Within DD-PBE0 on HSE06 geometries, the complex formed by a B dopant on a C site and interstitial O in 4H-CSi (4H polytype, charge +2, spin 1/2, on the quasi-cubic site of C, about Cs symmetry, nucleus: Si with 4 C at 1.85 to 1.89 Å, 4.46 Å from the atom with the most spin, mean of 2 alike) (remark: the isotropic part lacks core polarization) is found to have a ²⁹Si a_iso of -5.62 MHz and an anisotropic part b of the silicon-29 hyperfine interaction (where A∥ = a + 2b) of -2.27 MHz.
Mo on a lattice site in Si (charge 0, spin 1, about Td symmetry, nucleus: Si with 4 Si at 2.35 to 2.36 Å, 3.89 Å from the atom with the most spin, mean of 12 alike) was studied in r2SCAN on HSE06 geometries (remark: the isotropic part lacks core polarization), where its ²⁹Si a_iso equals -16.3 MHz and its anisotropic part b of the silicon-29 hyperfine interaction (where A∥ = a + 2b) equals -1.14 MHz.
Within r2SCAN on HSE06 geometries, the complex formed by a C dopant on a Si site and a C dopant on a Si site in β-N4Si3 (charge +1, spin 1/2, about Cs symmetry, nucleus: Si with 4 N at 1.72 to 1.76 Å, 3.11 Å from the atom with the most spin, mean of 2 alike) (remark: the isotropic part lacks core polarization) is found to have a ²⁹Si a_iso of 3.16 MHz and an anisotropic part b of the silicon-29 hyperfine interaction (where A∥ = a + 2b) of -0.61 MHz.
Within r2SCAN on HSE06 geometries, P on Ge's site next to a vacancy of Si in zinc-blende SiGe [F-43m] (an ordered alloy, charge 0, spin 1/2, about Cs symmetry, nucleus: Si with 4 Ge at 2.40 Å, 6.08 Å from the atom with the most spin) (remark: the isotropic part lacks core polarization) is found to have a ²⁹Si a_iso of -13.7 MHz and an anisotropic part b of the silicon-29 hyperfine interaction (where A∥ = a + 2b) of -2.10 MHz.
Within r2SCAN on HSE06 geometries, interstitial Pt in α-quartz SiO2 [P3221] (charge -1, spin 1/2, about C1 symmetry, nucleus: Si with 4 O at 1.66 to 1.86 Å and 1 Pt at 2.20 Å, 2.2 Å from the atom with the most spin) (remark: this charge is never the stable one; the isotropic part lacks core polarization) is found to have a ²⁹Si a_iso of -77.1 MHz and an anisotropic part b of the silicon-29 hyperfine interaction (where A∥ = a + 2b) of -5.72 MHz.
The complex formed by a C dopant on a N site and an O vacancy defect in sinoite (N2OSi2) (charge 0, spin 1/2, about C1 symmetry, nucleus: Si with 1 O at 1.63 Å, 2 N at 1.72 Å and 1 C at 1.82 Å, 1.82 Å from the atom with the most spin) was studied in r2SCAN on HSE06 geometries (remark: the isotropic part lacks core polarization), where its ²⁹Si a_iso equals 37.0 MHz and its anisotropic part b of the silicon-29 hyperfine interaction (where A∥ = a + 2b) equals 0.93 MHz.